First-principles data

* Nb2Ni3Si (P63/mmc), neutral Nb vacancy, 36-atom cell: r2SCAN+rVV10 electronic density of states near the Fermi level (within about 0.4 eV) 1.049 states/eV per atom